Computed values

Compound & System & Theory & Density of electronic states g(E) within roughly 0.2 eV on either side of the Fermi level [states/eV per atom] \\
\hline
palladium(111) & 4.5 Å slab & WC & 2.336 \\